{"formula": "an extra Nb atom in hydrogenated amorphous silicon carbonitride (SiCN:H) with 39% H", "case": "charge +2, Fermi level at mid-gap, mean over cells' lowest sites", "xc": "PBEsol on r²SCAN geometries", "remark": "not checked against measurements; the glass is a bond-switching model; the glass settled further in some cells", "solution energy (against bulk Nb) [eV]": 3.87, "solution energy (against a free Nb atom) [eV]": -3.84}
{"formula": "Si(111), with one Cl on each top Si atom", "case": "F atom (in CF2; bonded to C; one of 2 alike) of reacted CF2 (turned into CClF2 (with Cl from the slab, on Si)), coverage 0.87 per nm²", "xc": "r²SCAN ΔSCF on r²SCAN+rVV10 geometries", "remark": "other products may be lower", "core-level F 1s binding energy (from the vacuum level of the adsorbate-free surface, calibrated to one measured line) [eV]": 692.03}
{"formula": "reaction AlCl* + H* → Al* + HCl* on Al/Ru-terminated RuAl(110)", "xc": "harmonic transition-state theory on rev-vdW-DF2", "remark": "this method missed its lab check on barriers; the path's real top is probably higher; only an estimate, as no saddle converged", "log10 of the forward rate constant in s⁻¹ (200 °C, per site at unit coverages)": -10.7, "log10 of the forward rate constant in s⁻¹ (300 °C, per site at unit coverages)": -6.2, "log10 of the forward rate constant in s⁻¹ (400 °C, per site at unit coverages)": -3.1, "log10 of the backward rate constant in s⁻¹ (300 °C, per site at unit coverages)": 10.7}
{"formula": "indium zinc oxide (amorphous, 5 In per 1 Zn)", "case": "O atom (bonded to 3 In; 2.65 Å from the defect) at an O vacancy with one H 2.3 Å away (charge -1; as H on metal; the missing O was bonded to 1 In and 2 Zn; the metals nearest to the vacant site are Zn at 1.5 Å, Zn at 1.6 Å, In at 1.8 Å, In at 3.0 Å and In at 3.7 Å)", "xc": "LAK on r²SCAN geometries", "remark": "such values missed their lab check; a learned potential made the glass; it may ionize in a larger cell; metals trap two of the electrons, and in HSE06 such forms are almost never as stable as charge +1", "quadrupole coupling C_Q of ¹⁷O [MHz]": 2.89}
{"formula": "CuAu-I ordered InGaAs2", "sg": "P-4m2", "case": "Ga vacancy paired with the H interstitial, In and Ga in alternate (001) planes (the real alloy is mostly random), charge -2, Cs symmetry, atom: the defect's H, with 1 As as neighbours", "xc": "r2SCAN", "on-site force constant (stiffest axis, with all other atoms held) [eV/Å²]": 17.3, "on-site force constant (middle axis, with all other atoms held) [eV/Å²]": 1.17, "on-site force constant (softest axis, with all other atoms held) [eV/Å²]": 0.90, "harmonic zero-point energy with H less that with D [meV]": 58}
{"formula": "Ca/Ta co-substituted Hf0.5Zr0.5O2 (monoclinic, P21/c) with cation fractions of 6.25% and 12.5%, respectively", "case": "stress-free, one quasi-random Hf13Zr13Ta4Ca2O64 cell", "xc": "r²SCAN+rVV10", "remark": "not checked against measurements", "energy relative to the polar Pca21 phase [meV per formula unit]": -52.2}
{"formula": "zinc blende gallium arsenide", "case": "W substitutional on Ga, charge 0, spin 1/2, about D2d symmetry, nucleus: As with 4 Ga at 2.45 to 2.46 Å, 4.7 Å from the atom with the most spin, mean of 4 alike", "xc": "HSE06", "remark": "the ground state is unsure; the isotropic part lacks core polarization; in a test radical the isotropic part was over 25% off the all-electron value", "isotropic ⁷⁵As hyperfine coupling a [MHz]": 4.75, "axial ⁷⁵As hyperfine coupling b (A∥ = a + 2b) [MHz]": 0.50}
{"formula": "cubic yttrium oxide", "sg": "Ia-3", "case": "Si substitutional on Y, charge +2, spin 1/2, on the Y site with 6 O at a mean 2.28 Å, about C1 symmetry, nucleus: Y with 6 O at 2.21 to 2.53 Å, 2.34 Å from the atom with the most spin", "xc": "HSE06", "remark": "the isotropic part lacks core polarization", "isotropic ⁸⁹Y hyperfine coupling a [MHz]": 5.43, "axial ⁸⁹Y hyperfine coupling b (A∥ = a + 2b) [MHz]": 0.14}
{"formula": "amorphous multicomponent oxide with In, Ga and Zn cations in a mole ratio of 10:1:1", "case": "In atom (bonded to 5 O; 3.51 Å from the defect) at an O vacancy holding one H (charge -1; as H on metal; the missing O was bonded to 4 In; nearest metals In at 1.7 Å, In at 1.9 Å, In at 2.6 Å, In at 2.6 Å and In at 4.0 Å)", "xc": "r2SCAN", "remark": "not checked against measurements; a learned potential made the glass; it may ionize in a larger cell; metals trap two of the electrons, and in HSE06 such forms are almost never as stable as charge +1; without the cell's charged background, about 0.2 eV higher per unit of positive charge; with the core hole its sign may differ", "initial-state In 1s binding-energy shift (relative to its element's mean in the defect-free film) [eV]": -0.23, "initial-state In 1s binding-energy shift (relative to the same atom without the defect) [eV]": -0.05}
{"formula": "α-cristobalite SiO2(101) slab with single (Q3) silanols at a coverage of 4.9 nm⁻²", "case": "adsorbed product of the step Fe(CO)5 → Fe(CO)4* + CO, coverage 0.61 per nm²", "xc": "r²SCAN on r²SCAN+rVV10 geometries", "remark": "the product may have lower forms", "shift of the vacuum level by the adsorbate (relative to the adsorbate-free surface) [eV]": 0.14}
{"formula": "reaction Ru(PhEt)(chd)* → Ru(PhEt)* + chd* on Ru(10-15) precovered with 11.8 H per nm²", "case": "1.69 nm² cell, PhEt: ethylbenzene, chd: 1,3-cyclohexadiene", "xc": "harmonic transition-state theory on RPBE//rev-vdW-DF2", "remark": "an adsorbate's ring lies on the surface, and has nearly left its metal; the barrier may be far too high, as the top wasn't joined to the reactant; no saddle, as the path falls straight to the products; may be too fast, as any rise to the separated fragments isn't counted", "log10 of the forward rate constant in s⁻¹ (200 °C)": 6.4, "log10 of the forward rate constant in s⁻¹ (300 °C)": 7.6, "log10 of the forward rate constant in s⁻¹ (400 °C)": 8.5}
{"formula": "4H-SiC", "sg": "P63mc", "case": "Fe on Si's site, 4H polytype, hexagonal (h) Si site, charge +2, 2 unpaired electrons, no free-carrier scattering, 1e20 defects/cm³, averaged over directions", "xc": "PBEsol (partly with r²SCAN force constants) + T-matrix and Boltzmann transport", "remark": "the same calculation in r2SCAN missed its lab check on dopants that give free carriers; the defect's scattering is probably a little low; leaves out scattering by the defect's spin or reorientation; from a small supercell, whose images affect the defect strongly; sensitive to a small gap between the defect's levels", "lattice thermal conductivity at 300 K (with only the defect's force-constant change) [W/(m K)]": 300}
{"formula": "the reaction Al(MeCp)I* → AlI* + (MeCp)* on Al-terminated D023-ZrAl3(110)", "xc": "RPBE//rev-vdW-DF2", "activation barrier from the adsorbed reactant [eV]": 0.44}
{"formula": "wet-etch step in which aqueous F⁻ breaks the Hf-O bond of the HfO2 cluster model Hf(OH)3-OHf(OH)3", "case": "2 further explicit waters, etchant at 1 mol/L, a path on which the metal first binds the new group", "xc": "LC-ωPBE-D3(BJ)/SMD//B3LYP-D4", "remark": "this method missed its lab check; the change with temperature is unreliable; the metal has fewer neighbors than in many solids, so may react far more easily than its film; the metal may hold too few waters; ωB97M-V's barriers on metals are below measured ones; forms with a further bridge, which can be much lower, were left out", "log10 of the Eyring rate per bond in s⁻¹ (80 °C, 1 mol/L of etchant)": 4.5}
{"formula": "metathesis reaction CrO2Cl2 + SiH(CH3)3 → CrH(O)2Cl + SiCl(CH3)3 in the gas phase", "xc": "ωB97X-D3(BJ)", "remark": "a species has a lower, rearranged form", "Cr-H distance (new bond in the first product) [Å]": 1.55, "Cr-H Mayer bond order (new bond in the first product)": 0.83, "Hirshfeld charge on the Cr in the first product [e]": 0.69}
{"formula": "zinc blende AlN with In on 4.17% of the cation sites and Y on 4.17% of the cation sites", "case": "stress-free, one quasi-random Al44In2Y2N48 cell", "xc": "r²SCAN+rVV10", "effective coordination number of Al": 4.0, "mean bond length of Al [Å]": 1.898, "effective coordination number of Y": 4.0, "mean bond length of Y [Å]": 2.185, "effective coordination number of In": 4.0, "mean bond length of In [Å]": 2.113}